Calculated properties

r²SCAN+rVV10 gives the reaction SbCl3(g) → SbCl2* + Cl* (dissociative adsorption; SbCl2 goes to the Si rest atom and Cl to the Si adatom) at an adatom and the nearest rest atom (bare Si and bare Si) on clean Si(111)-2×2 with adatoms (1.54 nm² cell) a zero-point correction to the activation barrier (from the adsorbed state) of -0.01 eV, a zero-point correction to the transition-state energy (relative to the separated reactants) of 0.00 eV and a zero-point correction to the adsorption energy before reaction of 0.02 eV.
r²SCAN+rVV10 predicts that the etch step (*N)2SiF2 + FNO(g) → (*N)SiF3 + *N(NO) (FNO breaking the Si-N back bond; once the site has reacted with 1 HF; the site also has a dative bond to *NH2) on (0001) face of beta-Si3N4 bearing 6.0 fluorine atoms and 6.0 NH groups per square nanometer (simulation box with 1.50 nm² in-plane area) has a zero-point correction to the activation barrier (from the adsorbed state) of 0.01 eV, a zero-point correction to the transition-state energy (relative to the separated reactants) of 0.03 eV, a zero-point correction to the adsorption energy before reaction of 0.02 eV and a zero-point correction to the reaction energy (from the separated reactants to the product) of 0.05 eV.
r²SCAN+rVV10 predicts that the ligand transfer F* + Hhfac → hfac* + HF, which hands hfac to a top Ga atom (originally bonded to 3 N and 3 F) on 3/4-ML F-covered GaN(0001) (ML = one F per top Ga) (periodic surface cell, 1.40 nm² in area) (remark: other bonds change too; the polar slab has an unscreened field) has a zero-point correction to the activation barrier (from the adsorbed state) of -0.01 eV, a zero-point correction to the adsorption energy before reaction of -0.04 eV and a zero-point correction to the reaction energy (from the separated reactants to the separated products) of -0.10 eV.
r²SCAN+rVV10 predicts that the reaction AsH3(g) → AsH2* + H* (dissociative adsorption; AsH2 goes to the Ga atom and H to the As atom) at two bonded surface atoms (bare Ga and bare As) on clean GaAs(110) (ε∥ = −1.5%) (slab model with a 1.31 nm² lateral cell) has a zero-point correction to the activation barrier (from the adsorbed state) of -0.10 eV, a zero-point correction to the transition-state energy (relative to the separated reactants) of -0.04 eV, a zero-point correction to the adsorption energy before reaction of 0.06 eV and a zero-point correction to the reaction energy (from the separated reactants to the product) of 0.02 eV.
r²SCAN+rVV10 predicts that the etch step F2(g) → F (on 1 O) + F (on 1 W) (F2 breaking its F-F bond) on clean (001)-oriented slab of monoclinic WO3 (periodic surface cell, 1.08 nm² in area) has a zero-point correction to the activation barrier (from the adsorbed state) of -0.01 eV, a zero-point correction to the transition-state energy (relative to the separated reactants) of 0.02 eV, a zero-point correction to the adsorption energy before reaction of 0.03 eV and a zero-point correction to the reaction energy (from the separated reactants to the product) of 0.05 eV.
r²SCAN+rVV10 gives the etch step SF6(g) → 4 F (each on 1 Si) + SF2 (on 1 C) (SF6 breaking its S-F bond) on bare 4H-SiC(11-20) (1.07 nm² cell) a zero-point correction to the activation barrier (from the adsorbed state) of -0.07 eV, a zero-point correction to the transition-state energy (relative to the separated reactants) of -0.06 eV and a zero-point correction to the adsorption energy before reaction of 0.01 eV.
r²SCAN+rVV10 predicts that the etch step (*Ge)2(*GeH)SiF + HF(g) + H2O(g) → (*Ge)(*GeH)SiF2 + *GeH + H2O(g) (HF breaking the Si-Ge back bond, with H2O as the proton's relay) on (100) surface of Si0.5Ge0.5 in the 2×1 reconstruction with one H at each end of every dimer (at the silicon atom that originally has one 1.61 Å Si-F bond and 2.38, 2.39 and 2.45 Å Si-Ge bonds, losing the 2.39 Å bond, 1.22 nm² per cell) (remark: one random arrangement of the alloy; the saddle covers only a later part of the step) has a zero-point correction to the activation barrier (from the adsorbed state) of -0.08 eV and a zero-point correction to the transition-state energy (relative to the separated reactants) of 0.09 eV.
r²SCAN+rVV10 predicts that the reaction PH3(g) → PH2* + H* (dissociative adsorption; PH2 goes to the In atom and H to the Sb atom) at two bonded surface atoms (bare In and bare Sb) on clean InSb(110) surface (slab model with a 1.80 nm² lateral cell) has a zero-point correction to the activation barrier (from the adsorbed state) of -0.12 eV, a zero-point correction to the transition-state energy (relative to the separated reactants) of -0.06 eV, a zero-point correction to the adsorption energy before reaction of 0.06 eV and a zero-point correction to the reaction energy (from the separated reactants to the product) of -0.01 eV.
r²SCAN+rVV10 gives the etch step *AlF2 + HF(g) → *AlF2-F + H (on 1 O), where F is shared with Al (HF splitting its H-F bond; once the site has reacted with 2 HF) on bare α-Al2O3(1-102) slab (simulation box with 1.22 nm² in-plane area) (remark: the saddle covers only a later part of the step) a zero-point correction to the activation barrier (from the start of the path) of 0.00 eV and a zero-point correction to the transition-state energy (relative to the separated reactants) of 0.12 eV.
r²SCAN+rVV10 gives the etch step (*Ge)(*GeH)2Ge• + CF4(g) → (*Ge)(*GeH)2GeF + CF3(g) (the dangling bond taking F from CF4) on Ge(110), with one H on each top Ge atom (1.36 nm² cell) a zero-point correction to the activation barrier (from the adsorbed state) of -0.08 eV, a zero-point correction to the transition-state energy (relative to the separated reactants) of -0.07 eV, a zero-point correction to the adsorption energy before reaction of 0.01 eV and a zero-point correction to the reaction energy (from the separated reactants to the separated products) of -0.07 eV.
r²SCAN+rVV10 predicts that the reaction SiH3(NiPr2) → SiH3* + NiPr2* (dissociative adsorption) on bare monoclinic HfO2(-111) (1.31 nm² cell) has a zero-point correction to the activation barrier (from the adsorbed state) of -0.01 eV, a zero-point correction to the transition-state energy (relative to the separated reactants) of 0.02 eV, a zero-point correction to the adsorption energy before reaction of 0.02 eV and a zero-point correction to the reaction energy (from the separated reactants to the product) of 0.02 eV.
r²SCAN+rVV10 gives the reaction WCl4* → WCl3* + Cl* (further dissociation; following WCl5 → WCl4* + Cl*; the grafted W is bonded to four Al of the surface) on pristine Al(111) surface (slab model with a 1.10 nm² lateral cell) (remark: the saddle may be that of another motion) a zero-point correction to the activation barrier of -0.02 eV.
r²SCAN+rVV10 gives the reaction (O)2BCl* + H2O → (O)2B(OH)* + HCl (co-reactant's ligand exchange; following O-H* + BCl3 → O-BCl2* + HCl and then O-H* + O-BCl2* → (O)2BCl* + HCl; the grafted B is bonded to two O of the surface) on a-SiO2 surface with an areal OH density of 4.1 × 10¹⁴ cm⁻² (simulation box cross-sectional area: 1.45 nm2) (remark: one patch of a glass that a learned potential made) a zero-point correction to the activation barrier (from the adsorbed state) of -0.09 eV, a zero-point correction to the transition-state energy (relative to the separated reactants) of 0.05 eV, a zero-point correction to the adsorption energy before reaction of 0.15 eV and a zero-point correction to the reaction energy (from the separated reactants to the separated products) of 0.00 eV.
r²SCAN+rVV10 gives the etch step (*O)2Si(OH)2 + H2O(g) + H2O(g) → (*O)Si(OH)3 + *OH + H2O(g) (H2O breaking the Si-O back bond, with a second H2O as the proton's relay; once the site has reacted with 1 H2O) on amorphous Si2N2O with 1.7 NH2, 3.4 OH and 3.4 NH per nm² (at the Si that starts bonded to O at 1.61, O at 1.62, O at 1.64 and O at 1.65 Å, whose 1.65 Å bond breaks, 1.18 nm² cell) (remark: one patch of a glass that a learned potential made; one site of one small amorphous model; the reference surface relaxed to a lower form; the surface is metastable, as it has a lower form) a zero-point correction to the activation barrier (from the adsorbed state) of -0.02 eV, a zero-point correction to the transition-state energy (relative to the separated reactants) of 0.19 eV and a zero-point correction to the co-adsorption energy of both molecules before reaction of 0.21 eV.
r²SCAN+rVV10 gives the reaction N2H4 → NHNH2* + H* (dissociative adsorption) on bare InAs(110) facet (slab model with a 1.57 nm² lateral cell) a zero-point correction to the activation barrier (from the adsorbed state) of -0.20 eV, a zero-point correction to the transition-state energy (relative to the separated reactants) of -0.12 eV, a zero-point correction to the adsorption energy before reaction of 0.07 eV and a zero-point correction to the reaction energy (from the separated reactants to the product) of -0.10 eV.
r²SCAN+rVV10 gives the etch step SOCl2(g) → Cl (on 1 Ga) + SOCl (on 1 P) (SOCl2 breaking its S-Cl bond) on bare GaP(110) (1.25 nm² cell) a zero-point correction to the activation barrier (from the adsorbed state) of -0.01 eV, a zero-point correction to the transition-state energy (relative to the separated reactants) of 0.00 eV, a zero-point correction to the adsorption energy before reaction of 0.01 eV and a zero-point correction to the reaction energy (from the separated reactants to the product) of 0.02 eV.
r²SCAN+rVV10 gives the etch step CF4(g) → CF3 (on 2 Ru) + F (on 1 Al and 1 Ru) (CF4 breaking its C-F bond) on RuAl (110) surface, no adsorbates (periodic surface cell, 1.00 nm² in area) (remark: r2SCAN+rVV10's magnetism here may be an artefact) a zero-point correction to the activation barrier (from the adsorbed state) of -0.09 eV, a zero-point correction to the transition-state energy (relative to the separated reactants) of -0.08 eV and a zero-point correction to the adsorption energy before reaction of 0.01 eV.
r²SCAN+rVV10 predicts that the etch step SF4(g) → F (on 1 Zn) + SF3 (on 1 S and 1 Zn) (SF4 breaking its S-F bond) on bare zinc-blende ZnS(110) (1.22 nm² cell) has a zero-point correction to the activation barrier (from the adsorbed state) of -0.02 eV, a zero-point correction to the transition-state energy (relative to the separated reactants) of -0.01 eV, a zero-point correction to the adsorption energy before reaction of 0.01 eV and a zero-point correction to the reaction energy (from the separated reactants to the product) of -0.03 eV.
r²SCAN+rVV10 gives the reaction OH* + MeOH → OMe* + H2O (surface group's replacement) on hydroxylated Y2O3(111) surface of the bixbyite phase, with 3.1 bridging OH per nm² (simulation box cross-sectional area: 1.94 nm2) a zero-point correction to the activation barrier (from the adsorbed state) of -0.07 eV, a zero-point correction to the transition-state energy (relative to the separated reactants) of -0.06 eV and a zero-point correction to the adsorption energy before reaction of 0.02 eV.
r²SCAN+rVV10 gives the reaction CH3* → CH2* + H* (decomposition of an adsorbed fragment; the group's H moves to a surface N atom that is three or more bonds from its site, and its C atom bonds to a surface In atom that is two bonds from its site) at two bonded surface atoms (In-CH3 and N-H) on InN (10-10) surface, otherwise clean (slab model with a 1.61 nm² lateral cell) (remark: its electronic state is in doubt) a zero-point correction to the activation barrier of -0.15 eV.
r²SCAN+rVV10 predicts that the ligand transfer F* + HCOOH → HCOO* + HF, which hands HCOO to a top Hf atom (originally bonded to 6 F) on amorphous form of HfF4 (periodic surface cell, 1.39 nm² in area) (remark: one site of one small amorphous model) has a zero-point correction to the activation barrier (from the adsorbed state) of -0.10 eV, a zero-point correction to the transition-state energy (relative to the separated reactants) of -0.02 eV, a zero-point correction to the adsorption energy before reaction of 0.08 eV and a zero-point correction to the reaction energy (from the separated reactants to the separated products) of -0.06 eV.
r²SCAN+rVV10 gives the reaction Al(CH3)2* → AlCH3* + CH3* (decomposition of an adsorbed fragment; the group's CH3 moves to a surface Al atom that is three or more bonds from its site, and its Al atom bonds to a surface N atom that is two bonds from its site) at two bonded surface atoms (Al-H and N-Al(CH3)2) on otherwise clean AlN(10-10) (1.23 nm² cell) a zero-point correction to the activation barrier of -0.03 eV and a zero-point correction to the reaction energy of -0.01 eV.
r²SCAN+rVV10 predicts that the reaction CH3* + H* → CH4(g) (recombinative desorption) at two bonded surface atoms (Ga-CH3 and Sb-H) on GaSb (110) surface, otherwise clean (slab model with a 1.58 nm² lateral cell) has a zero-point correction to the activation barrier of -0.05 eV and a zero-point correction to the reaction energy (to the separated products) of 0.06 eV.
r²SCAN+rVV10 gives the ligand transfer F* + Sn(CH3)4 → CH3* + SnF(CH3)3, which hands CH3 to a top Zn atom (originally bonded to 4 F and 1 O) on fluorinated wurtzite ZnO(10-10), with 11.9 F per nm² (1.34 nm² cell) (remark: the surface is metastable, as it has a lower form) a zero-point correction to the activation barrier (from the adsorbed state) of -0.03 eV, a zero-point correction to the transition-state energy (relative to the separated reactants) of -0.02 eV, a zero-point correction to the adsorption energy before reaction of 0.01 eV and a zero-point correction to the reaction energy (from the separated reactants to the separated products) of -0.01 eV.
r²SCAN+rVV10 predicts that the reaction WCl5 → WCl4* + Cl* (dissociative adsorption) on pristine Re(0001) surface (slab model with a 1.05 nm² lateral cell) has a zero-point correction to the activation barrier (from the adsorbed state) of 0.00 eV, a zero-point correction to the transition-state energy (relative to the separated reactants) of 0.02 eV, a zero-point correction to the adsorption energy before reaction of 0.02 eV and a zero-point correction to the reaction energy (from the separated reactants to the product) of 0.02 eV.
r²SCAN+rVV10 gives the etch step CF4(g) → CF3 (on 1 Ni) + F (on 3 Ni) (CF4 breaking its C-F bond) on pristine Ni(111) surface (periodic surface cell, 0.83 nm² in area) a zero-point correction to the activation barrier (from the adsorbed state) of -0.10 eV, a zero-point correction to the transition-state energy (relative to the separated reactants) of -0.09 eV, a zero-point correction to the adsorption energy before reaction of 0.01 eV and a zero-point correction to the reaction energy (from the separated reactants to the product) of -0.07 eV.
r²SCAN+rVV10 gives the reaction O-H* + Ga(acac)3 → O-Ga(acac)2* + Hacac (first ligand exchange) on hydroxylated β-Ga2O3(010) surface (5.8 terminal OH nm⁻², 5.8 bridging OH nm⁻²) (slab model with a 1.37 nm² lateral cell) a zero-point correction to the activation barrier (from the adsorbed state) of -0.02 eV, a zero-point correction to the transition-state energy (relative to the separated reactants) of -0.02 eV and a zero-point correction to the reaction energy (from the separated reactants to the separated products) of -0.02 eV.
r²SCAN+rVV10 predicts that the reaction CoCp(CO)2 → Co(C5H5)(CO)* + CO* (dissociative adsorption) on pristine Ta(110) surface (slab model with a 1.23 nm² lateral cell) (remark: a structure isn't fully relaxed) has a zero-point correction to the activation barrier (from the adsorbed state) of -0.02 eV and a zero-point correction to the transition-state energy (relative to the separated reactants) of -0.07 eV.